First-principles data

alpha-quartz SiO2 (P3_221), Al at the Si position complexed with C at the Si position, overall spin moment 2 μB when the defect charge is +1, 1 μB when it is 0 by HISS => configuration-coordinate difference ΔQ between the q = +1 and q = 0 equilibrium geometries 2.25 amu^½ Å, largest single-atom relaxation between charge states +1 and 0 0.20 angstrom
hexagonal La2O3, C at the La position, μ_tot(q = +4) = 3 μB, μ_tot(q = +3) = 2 μB, q = +3 in a metastable atomic configuration by DD-r2SCAN (remark: it has rearranged away from the named sites; the same atoms are lower as another defect; the spin is unsure) => configuration-coordinate difference ΔQ between the q = +4 and q = +3 equilibrium geometries 3.72 amu^½ Å, largest single-atom relaxation between charge states +4 and +3 0.20 angstrom
anatase TiO2 (I4_1/amd), Ti vacancy, μ_tot(q = 0) = 2 μB, μ_tot(q = -1) = 1 μB, q = -1 in a metastable atomic configuration by HISS (remark: one charge is never the lowest (negative U)) => configuration-coordinate difference ΔQ between the q = 0 and q = -1 equilibrium geometries 3.50 amu^½ Å, largest single-atom relaxation between charge states 0 and -1 0.56 angstrom
2H-WS2, Cl at the S position, overall spin moment 0 μB when the defect charge is +1, 1 μB when it is 0 by HISS => configuration-coordinate difference ΔQ between the q = +1 and q = 0 equilibrium geometries 2.68 amu^½ Å, largest single-atom relaxation between charge states +1 and 0 0.24 angstrom
hafnon (HfSiO4), Mn at the Hf position, overall spin moment 5 μB when the defect charge is +2, 4 μB when it is +1 by DD-r2SCAN (remark: the spin is unsure) => configuration-coordinate difference ΔQ between the q = +2 and q = +1 equilibrium geometries 5.12 amu^½ Å, largest single-atom relaxation between charge states +2 and +1 0.78 angstrom